DFT results

Q: What does r²SCAN+rVV10 give for tetrakis(dimethylamido)hafnium adsorbed on a full inhibitor layer of (dimethylamino)trimethylsilane (bound by SiMe3(NMe2) → SiC3H9* + C2H6N*; 1.3 per nm²) on clean C54-TiSi<sub>2</sub>(001) surface (1.57 nm² surface unit cell) (remark: not checked against measurements; the slab has a lower form)?
A: The energy change on adsorption of the intact molecule (negative if bound) is -0.72 eV.

Task: estimate the LC-ωPBE-D3(BJ)/SMD//B3LYP-D4 result for the cleavage of the Si–H bond in SiH(SiH<sub>3</sub>)<sub>2</sub>-H (Si cluster model) by aqueous HF<sub>2</sub>⁻ (extra explicit waters: 2, etchant: 1 M, mechanism: associative) (remark: this method missed its lab check; the change with temperature is unreliable).
Answer: log10 of the reaction rate per bond in 1/s from the Eyring equation at 80 °C with 1 M etchant -0.6

Q: What does RPBE ΔSCF on r²SCAN+rVV10 geometries give for a surface Rh atom (bonded to 9 Rh, and to Si of the adsorbate; 0.1 Å above the adsorbate-free surface's top heavy atom; one of 3 alike) beside reacted SiCl2 (split into ClSi (on Rh) and Cl (on Rh)) on bare Rh(111) (coverage 1.01 per nm²) (remark: its lab check passed, but had no case like this; other products may be lower)?
A: The Rh 3d5/2 XPS peak position on a Fermi-referenced binding-energy scale calibrated with one measured line is 306.92 eV and the Rh 3d5/2 BE shift from the substrate signal is -0.30 eV.

Q: What does r²SCAN+rVV10 give for Ti/C co-doped Al<sub>0.67</sub>Sc<sub>0.33</sub>N (2.08% Ti on metal sites, 2.08% C on anion sites) constrained to the flat-layered hexagonal geometry (fully relaxed Al<sub>31</sub>Sc<sub>16</sub>TiCN<sub>47</sub> supercell, one special quasi-random structure)?
A: The ECN(Al) is 4.6, the d<sub>mean</sub>(Al), bond length is 1.979 Å, the ECN(Sc) is 4.9, the d<sub>mean</sub>(Sc), bond length is 2.112 Å, the ECN(Ti) is 4.5 and the d<sub>mean</sub>(Ti), bond length is 2.005 Å.